formula; space group; system; functional; remark; result
amorphous Al2O3 with 7.2 F per nm²; -; "reaction MoO2Cl2 → MoO2Cl* + Cl* at a full inhibitor layer of aniline (bound by aniline → aniline*; 0.9 per nm²), 1.11 nm² cell, gas at 10 Pa"; transition-state theory on optB88-vdW//r²SCAN+rVV10; "not checked against measurements; from a constrained structure, not a true saddle; one patch of a glass that a learned potential made; the constraint may raise the top; the slab has a lower form; with estimated vibrations"; "Arrhenius activation energy of the reaction from the adsorbed state (400 °C) 0.68 eV; log10 of the rate constant of the reaction from the adsorbed state in s⁻¹ (400 °C) 8.1; log10 of the forward rate per site in s⁻¹, ignoring the reverse reaction (400 °C) 1.8"
perovskite superlattice with SrTiO3 and BaZrO3 layered parallel to the (110) plane; -; 1 and 1 cation planes in turn, stress-free, space group Fmm2; HSE06 on r²SCAN+rVV10 geometries; not checked against measurements; computed band gap 4.03 eV
two-atom system of uncharged N and W in free space; -; lowest-lying state found, measured from the free-atom dissociation limit; scalar-relativistic MP2; "not checked against measurements; lacks spin-orbit coupling, which matters here"; "interaction energy (0.8 Å apart) 132.6 eV; interaction energy (0.9 Å apart) 73.26 eV; interaction energy (1 Å apart) 39.31 eV; interaction energy (1.1 Å apart) 19.43 eV; interaction energy (1.2 Å apart) 7.515 eV; interaction energy (1.3 Å apart) 0.350 eV"
one Mo adatom on the Cu(110) surface biaxially compressed by 3%; -; -; transition-state theory on PBEsol with r²SCAN+rVV10's prefactor; "not checked against measurements; the adatom is metastable, as it's lower once it enters or rearranges the surface; the adatom is partly embedded, or the surface buckles under it; the prefactor is assumed, and may be tenfold off"; "rate per path of hopping in the easiest direction (25 °C) 2.5e+09 s⁻¹; rate per path of hopping in the easiest direction (100 °C) 1.2e+10 s⁻¹; rate per path of hopping in the easiest direction (250 °C) 7.9e+10 s⁻¹; rate per path of hopping in the easiest direction (400 °C) 2.2e+11 s⁻¹"
MoO adsorbate on Mo3Si(110), Si-terminated; -; -; optB88-vdW//rev-vdW-DF2; the same calculation in rev-vdW-DF2 missed its lab check; formation energy (against Mo(s), H2O(g) and H2(g)) -0.20 eV
wurtzite AlN; -; H_i–V_N center, charge +1, spin 1/2, about C1 symmetry, nucleus: Al with 3 N at 1.85 to 1.89 Å, 3.17 Å from the atom with the most spin; PBEsol on HSE06 geometries; this charge is never the stable one; "quadrupole coupling eQVzz/h of ²⁷Al 15.0 MHz; net spin on the atom (in its Voronoi cell) 0.207 electrons"
H_i in amorphous InGaZnO4 with a low mass density of 5.53 g/cm³; -; charge state -1, OH group bound to Ga (1.94 Å) and Zn (1.98 Å) through O, H···O distance to the next O 1.62 Å; r²SCAN; "a learned potential made the glass; this method's wavenumbers just missed their lab check"; "harmonic O-H stretch wavenumber 3016 cm-1; O-H bond length 1.000 Å; Bader charge of H 0.61 e"
gaseous GePhCl3; -; name: trichloro(phenyl)germane; ωB97M-V//ωB97X-D3(BJ); -; "Cl 3p share of the extra electron's orbital in the relaxed anion 40 %; Ge 4s share of the extra electron's orbital in the relaxed anion 26 %; Ge 4p share of the extra electron's orbital in the relaxed anion 23 %; C 2p share of the extra electron's orbital in the relaxed anion 5 %; root-mean-square radius of the extra electron's orbital in the relaxed anion 2.2 Å"
CH2(ads) → CH(ads) + H(ads) on Si-terminated IrSi(011) (axes b < a < c); -; -; harmonic transition-state theory on optB88-vdW//rev-vdW-DF2; the same calculation in rev-vdW-DF2 missed its lab check on barriers; "log10 of the forward rate constant in s⁻¹ (200 °C) 0.7; log10 of the forward rate constant in s⁻¹ (300 °C) 2.9; log10 of the forward rate constant in s⁻¹ (400 °C) 4.5; log10 of the backward rate constant in s⁻¹ (300 °C, per site at unit coverages) 8.8"
bare (0001) face of cobalt; -; WCl5 adsorbed, 0.84 nm² slab cell, gas phase at 10 Pa; transition-state theory on r²SCAN+rVV10; its electronic state is in doubt; log10 of the equilibrium fractional coverage by the intact molecule, ignoring reactions (250 °C) 0.0
gas-phase reaction SiI3OCH3 → SiIOCH3 + I2; -; -; ωB97M(2)//PBE0-D3(BJ); not checked against measurements; reaction enthalpy at 298 K 276.8 kJ/mol
gaseous GaH2(OSiMe3); -; name: dihydrido(trimethylsiloxo)gallium; binary-encounter-Bethe (BEB) theory on Hartree-Fock orbitals with an ωB97M-V threshold; not checked against measurements; "electron-impact ionization rate coefficient (Maxwellian electrons, kT = 2 eV) 3.4e-16 m³/s; electron-impact ionization rate coefficient (Maxwellian electrons, kT = 3 eV) 2.9e-15 m³/s; electron-impact ionization rate coefficient (Maxwellian electrons, kT = 5 eV) 2e-14 m³/s; electron-impact ionization rate coefficient (Maxwellian electrons, kT = 10 eV) 1.1e-13 m³/s"
wurtzite GaN; P63mc; Ag on Ga's site, net spin 1 μB at charge -1 and 0 μB at charge -2, in a metastable form at charge -1; r²SCAN + one-dimensional multiphonon theory with HSE06 coupling; "the carrier changes its orbital on the way; from an extrapolated curve; other routes probably dominate; depends on where the coupling is taken; such values missed their lab check badly, and real capture can be far faster"; direct multiphonon capture cross-section at 300 K (hole capture at charge -2) 6.4e-19 cm²
B_Ti in C49-TiSi2(021) (Si termination, site depth 1.0 Å); -; axes a < c < b, B relaxes off the site; r²SCAN+rVV10 on rescaled rev-vdW-DF2 geometries; "the same calculation in rev-vdW-DF2 missed its lab check on pure metals; the real surface would probably be partly covered by its own adatoms; a host atom moved far off its site; metastable, as a structure with a displaced host atom lies lower; reference state: a host atom moved far off its site"; segregation energy (from the like site 4.5 Å deep, negative if this site is favored) -1.02 eV
Ca-doped antipolar orthorhombic Pbca HfO2 with 3.12% Ca on the cation sites and 1.56% charge-compensating O vacancies on the O sites; -; Hf31CaO63 SQS supercell, one configuration, matched to the polar phase's (111) plane at +2% biaxial strain, own lowest-energy orientation; LDA; not checked against measurements; energy relative to the polar Pca21 film -6.2 meV per formula unit
gas-phase dissociation BMe(OH2) → BMe + H2O; -; -; ωB97M-V//ωB97X-D3(BJ); not checked against measurements; bond dissociation energy at 0 K 0.18 eV
gas-phase reaction Si3H8 → SiH3SiSiH3 + H2; -; -; PBE0-D3(BJ); -; "magnitude of the transition state's imaginary frequency 619 cm-1; shortest Si-H distance in the transition state (breaking bond) 1.576 Å; longest Si-H distance in the transition state (breaking bond) 1.656 Å; H-H distance in the transition state (forming bond) 1.019 Å"
polar orthorhombic (Pca21) ZrO2 with Si on 6.25% of the cation sites; -; clamped to the polar phase's (001) plane at +2% biaxial strain, in its own lowest orientation, one quasi-random Zr30Si2O64 cell; GGA-PBEsol; "not checked against measurements; the best-oriented polar phase is strongly distorted"; energy relative to the monoclinic film 63.6 meV per formula unit
Al(CH3CH(CH2)CH3)I2/Al3Ti(110) (Al-terminated); -; -; rev-vdW-DF2; "an adsorbate has partly split; some starts fell apart, so it may be short-lived"; "shortest bond from adsorbate Al to surface Ti 2.75 Å; shortest bond from adsorbate Al to surface Al 2.98 Å; shortest bond from adsorbate I to surface Al 2.71 Å; Al-C bond length within the adsorbate 2.00 Å; longest C-C bond length within the adsorbate 1.54 Å; longest Al-I bond length within the adsorbate 3.05 Å"
perovskite superlattice with SrTiO3 and BaTiO3 layered parallel to the (001) plane; -; 3 and 1 cation planes in turn, stress-free, space group Pc, pseudocubic axes a ≤ b; LDA; "the same calculation in PBEsol on the r2SCAN+rVV10 structure missed its lab check; its symmetry isn't settled"; "optical permittivity along a 6.31; optical permittivity along b 6.31; optical permittivity along c 6.36"
the gas-phase dissociative ionization e⁻ + HiPr-fmd → iPr-fmd⁺ (rearranged) + H + 2 e⁻; -; parent molecule: N,N'-diisopropylformamidine; ωB97M-V//ωB97X-D3(BJ); -; thermochemical threshold energy at 0 K 9.70 eV
ceria (CeO2); -; Sc_Ce; r²SCAN with HSE06 band edges; "less sure for a partly filled d or f shell; r2SCAN misplaces the host's 4f levels; the host's gap may be too narrow; this method missed its lab check"; "transition level above valence band (+2/+1) 0.92 eV; transition level below conduction band (+2/+1) 2.71 eV; transition level above valence band (+1/-1) 1.22 eV; transition level below conduction band (+1/-1) 2.41 eV"
vanadium and nitrogen co-doped monoclinic ZrO2 (P21/c) with cation-site and anion-site dopant fractions of 12.5% and 6.25% respectively; -; fully relaxed Zr28V4O60N4 supercell, one special quasi-random structure; GGA-PBEsol; not checked against measurements; "shortest edge of the pseudocubic cell 5.105 Å; middle edge of the pseudocubic cell 5.150 Å; longest edge of the pseudocubic cell 5.332 Å"
a-Al2O3/β-Ga2O3(-201); -; "Al atom (bonded to 3 O at 1.75 to 1.77 Å and 1 F at 1.83 Å; bonded to the added F; 0.5 Å into the amorphous Al2O3 from the interface) at an O vacancy with added F (charge +1; 0.9 Å into the amorphous Al2O3 from the interface) in a stack"; r²SCAN ΔSCF on HSE06 geometries; "atoms' shifts narrowly missed their lab check; one small model of the interface; the glass has partly ordered; the frozen core made Al's shifts 12% off in test molecules"; core-level Al 2p binding-energy shift (relative to the same atom without the defect) 1.09 eV
fragmentation of an isolated IrBr(CO) molecule into IrBr⁻ and CO upon electron attachment; -; -; CCSD(T)//ωB97X-D3(BJ); "not checked against measurements; a ground state's spin is unsure"; thermochemical threshold energy at 0 K 0.42 eV
ring-C5 adsorbed on Ru(10-15); -; ring-C5: a ring of bare carbon atoms; r²SCAN+rVV10//rev-vdW-DF2; the same calculation in rev-vdW-DF2 missed its lab check; formation energy (against CH4(g) and H2(g)) 9.37 eV
surface reaction HCN_ads → CN_ads + H_ads on CoSi(100), Co/Si termination; -; -; rev-vdW-DF2; not checked against measurements; reaction energy (each species adsorbed separately) 0.12 eV
a-Ga-Zn-O (cation ratio Ga:Zn = 1:2); -; O atom (neighbours Zn at 1.94 Å (which has 4 O), Zn at 1.99 Å (4 O), Zn at 2.00 Å (4 O), Zn at 2.00 Å (4 O)), sample 2, generated by quenching, no defect introduced; LAK ΔSCF on r²SCAN geometries; "not checked against measurements; a learned potential made the glass"; core-level O 1s binding-energy shift (relative to its element's mean in the defect-free film) -0.02 eV
zinc blende GaAs; -; V_Ga, charge 0, spin 3/2, about C3v symmetry, nucleus: As with 3 Ga at 2.46 Å, with the most spin; DD-PBE0 on HSE06 geometries; -; net spin on the atom (in its Voronoi cell) 0.518 electrons
alpha-Ta5Si3; -; r2SCAN lattice parameters and atomic positions; r²SCAN + spin-orbit coupling; -; "ballistic conductance per area (across the (001) plane) 0.391 ×10¹⁵ S/m²; ballistic conductance per area (across the (100) plane) 0.405 ×10¹⁵ S/m²; ballistic conductance per area (across the (110) plane) 0.410 ×10¹⁵ S/m²; ballistic conductance per area (across the (101) plane) 0.408 ×10¹⁵ S/m²; ballistic conductance per area (across the (111) plane) 0.414 ×10¹⁵ S/m²"
gas-phase reaction ZnEt2(AsH3) → ZnEt2 + AsH3; -; -; r²SCAN-D4//PBE0-D3(BJ); "not checked against measurements; a ligand is only loosely held"; bond dissociation enthalpy at 298 K 10.4 kJ/mol
hydrogen-passivated germanium (110) surface; -; neutral Si atom on Ge's site, in-plane supercell area 1.36 nm²; ωB97M-V//r²SCAN+rVV10; r2SCAN+rVV10 missed its lab check; "segregation energy from the sixth atomic layer to the top atomic layer (negative if favourable) -0.15 eV; segregation energy from the sixth atomic layer to the second atomic layer (negative if favourable) -0.01 eV; segregation energy from the sixth atomic layer to the third atomic layer (negative if favourable) 0.00 eV; segregation energy from the sixth atomic layer to the fourth atomic layer (negative if favourable) 0.00 eV"